formula; case; functional; remark; log k (base 10, s⁻¹), 400 °C; log k (base 10, s⁻¹), 600 °C; log k (base 10, s⁻¹), 800 °C; log k (base 10, s⁻¹), 1000 °C
otherwise H-covered Si(110); "reaction SiH2Cl* + H* → SiH2* + HCl(g) (elimination from an adsorbed fragment; the group's Cl leaves with the other site's H, and its Si atom bonds to that site) at two bonded surface atoms (Si-SiH2Cl and Si-H), 1.25 nm² cell"; transition-state theory on rev-vdW-DF2//r2SCAN+rVV10; "not checked against measurements; a lower path may exist"; -6.2; -1.7; 1.1; 3.1